Crystal, Space group, System, Functional, Remark, Result
Ba2CaS3, P-3m1, "Sb substituting for S (next to 3 Ba and 3 Ca), 1 in 12", B3LYP, doubtful, calculated largest energy gap near the Fermi level 1.156 eV
CoN2O2I, No. 62, "C substitutional on N (C(N)) (site 1 of 2), sublattice concentration 1/16", HSE06+D3(BJ), "doubtful: the cells may be in different spin or electronic states, so their differences needn't come from the stated change", calculated largest energy gap near the Fermi level 2.732 eV; calculated energy of the lowest unoccupied state relative to the highest occupied state 2.732 eV; largest local magnetic moment (spin contribution) 1.708 μ_B